DFT results

HoN₄Y₃ (Pm-3m) by Meep, on r2SCAN with the gap of HSE06 -> wire-grid polarizer extinction ratio at 248 nm 17.0 dB, 248 nm transmittance as a wire-grid polarizer 56 %
AgHgAsO4 (Fdd2) by Meep, on r2SCAN with the gap of HSE06 -> wire-grid polarizer extinction ratio at 248 nm 10.2 dB, 248 nm transmittance as a wire-grid polarizer 66 %
NiGaAlO4 (Imma) by Meep, on r2SCAN with the gap of HSE06 -> wire-grid polarizer extinction ratio at 248 nm 5.9 dB, 248 nm transmittance as a wire-grid polarizer 78 %
HfRu3B (Pm-3m) by Meep, on r2SCAN -> wire-grid polarizer extinction ratio at 248 nm 31.0 dB, 248 nm transmittance as a wire-grid polarizer 52 %
CrHoO₆Te (P-31c) by Meep, on r2SCAN+U+rVV10 with the gap of HSE06 -> wire-grid polarizer extinction ratio at 248 nm 2.5 dB, 248 nm transmittance as a wire-grid polarizer 91 %
BaO₈V₃ (P2₁/m) by Meep, on r2SCAN+U with the gap of HSE06 -> wire-grid polarizer extinction ratio at 248 nm 10.1 dB, 248 nm transmittance as a wire-grid polarizer 69 %
SbP (antimony phosphide) (R3m) by Meep, on r2SCAN+D4 -> wire-grid polarizer extinction ratio at 248 nm 22.3 dB, 248 nm transmittance as a wire-grid polarizer 48 %
NaAu3O4 (Pm-3n) by Meep, on r2SCAN -> wire-grid polarizer extinction ratio at 248 nm 24.4 dB, 248 nm transmittance as a wire-grid polarizer 44 %